Formula & Symmetry & Method & Result \\
\hline
ZrTe$_{5}$ (zirconium telluride) & Cm & r2SCAN+rVV10 and r2SCAN & 44 component of the elastic stiffness tensor in Voigt notation 11.5 GPa; 55 component of the elastic stiffness tensor in Voigt notation 4.5 GPa; 66 component of the elastic stiffness tensor in Voigt notation 24.8 GPa; 15 component of the elastic stiffness tensor in Voigt notation 0.9 GPa; 25 component of the elastic stiffness tensor in Voigt notation -0.1 GPa; 35 component of the elastic stiffness tensor in Voigt notation 1.0 GPa \\
NdSe$_{2}$ (neodymium selenide) & P2$_{1}$/c & r2SCAN and r2SCAN+rVV10 & ε(0) 32.0 \\